First-principles data

La5Ni4Cu2In11 (Cmmm); r²SCAN; total magnetic moment per atom: 0.00 μB per atom
Mn4GaAl5 (C2/m); r²SCAN; total magnetic moment per atom: 1.15 μB per atom
TlNbO4 (P2/c); r²SCAN; total magnetic moment per atom: 0.00 μB per atom
Mg5CdS6 (C2/m); HSE06; total magnetic moment per atom: 0.00 μB per atom
W3Ni3C (Fd-3m); r²SCAN; total magnetic moment per atom: 0.00 μB per atom
ZrSnO4 (Cmmm); r2SCANh; total magnetic moment per atom: 0.00 μB per atom
AgTe3 (Im-3m); r²SCAN; total magnetic moment per atom: 0.00 μB per atom
LiSr3Tl (Cmcm); PBEsol; total magnetic moment per atom: 0.00 μB per atom
Pr4SnBi2 (I-42d); r2SCAN+rVV10 (remark: 4f moments left out; the magnetic order is undecided); total magnetic moment per atom: 0.25 μB per atom
sodium selenate (Fddd); HSE06; total magnetic moment per atom: 0.00 μB per atom
Ti3GeO8 (Amm2); r²SCAN; total magnetic moment per atom: 0.00 μB per atom
Ag2Si (Fm-3m); r²SCAN; total magnetic moment per atom: 0.00 μB per atom